First-principles data

When ZnGeTe$_{2}$ (space group #123) is calculated with TASK, the density of states within about 0.2 eV of the Fermi level is 0.196 states/eV per atom and the mean Fermi velocity is 6.044 10⁵ m/s. When A15 Zr$_{3}$Au (+3% biaxial strain in the (111) plane, other dimensions held) is calculated with PBEsol, the density of states within about 0.2 eV of the Fermi level is 1.118 states/eV per atom and the mean in-plane stress, positive in tension is 7.355 GPa. We ran LDA on β-zirconium monosilicide (-3% uniaxial strain along [001]) and found that its density of states within about 0.2 eV of the Fermi level is 0.269 states/eV per atom and its mean Fermi velocity is 4.981 10⁵ m/s. When Zr$_{2}$V$_{3}$Cr (space group #166) is calculated with OFR2, the density of states within about 0.2 eV of the Fermi level is 1.359 states/eV per atom.